yttrium-doped wurtzite AlN (33.3% of cation sites), (0001) growth plane, +2% biaxial strain, disorder represented by a single quasi-random Al₃₂Y₁₆N₄₈ supercell by r²SCAN+rVV10 (remark: not checked against measurements) -> basal-plane static dielectric constant at fixed strain 10.77, κ33 (static, fixed strain) 14.72
the reaction CH2C(C)C(C)CH2* → 2 CH2CC* on Ru(10-15) by optB88-vdW//rev-vdW-DF2 (remark: not checked against measurements) -> ΔEr (each adsorbed species calculated separately) -0.54 eV